compound, space group, system, functional, remark, result
Re3N, "P-6m2, No. 187", crystal structure from r2SCAN, r2SCAN + Boltzmann transport with a constant mean free path, not checked against measurements, "orbital contribution to the transverse MR ratio (3-axis avg., B·λ = 100 T·nm) 0.19 %; orbital contribution to the transverse MR ratio (3-axis avg., B·λ = 1000 T·nm) 8.8 %; longitudinal Lorentz-force magnetoresistance Δρ/ρ_0 (three-axis mean, B × mean free path = 100 T nm) 0.049 %; longitudinal Lorentz-force magnetoresistance Δρ/ρ_0 (three-axis mean, B × mean free path = 1000 T nm) 2.3 %"
AlH(CH3)Cl adsorbed on Al-terminated θ-CuAl2(001), -, -, optB88-vdW//rev-vdW-DF2, the same calculation in rev-vdW-DF2 missed its lab check on binding energies, "harmonic ΔG_ads at 200 °C, 10 Pa -0.43 eV; harmonic ΔG_ads at 300 °C, 10 Pa -0.17 eV; harmonic ΔG_ads at 400 °C, 10 Pa 0.10 eV"